Y2Ni7 in P63/mmc was studied in r²SCAN, where its V/N equals 13.8 Å3/atom. Within r²SCAN, Ba6Rh5O15 in R32 is found to have a V/N of 15.0 Å3/atom. Within r²SCAN, Ti2Mn in Cmcm is found to have a V/N of 14.6 Å3/atom. Y3Ag3SnSe8 in R-3m was studied in r2SCAN+rVV10, where its V/N equals 25.0 Å3/atom. Within r²SCAN, ThRuOsGe2 in I-4m2 is found to have a V/N of 18.3 Å3/atom. Within r²SCAN, Pt2AgZn2 in P4/mbm is found to have a V/N of 15.5 Å3/atom. Rb2TlNpBr6 in P21/c was studied in r2SCAN+rVV10, where its V/N equals 37.7 Å3/atom. Within r2SCAN+rVV10, BaMg2As2 in Pnma is found to have a V/N of 26.0 Å3/atom. Within r²SCAN, BaZn2Al3 in P6/mmm is found to have a V/N of 20.8 Å3/atom. Re3Te4Cl in P-1 was studied in r2SCAN+rVV10, where its V/N equals 25.4 Å3/atom. Within r²SCAN, Ca2ThH8 in Immm is found to have a V/N of 10.6 Å3/atom. RbPbBiBr6 in P-31c was studied in r2SCAN+rVV10, where its V/N equals 39.4 Å3/atom.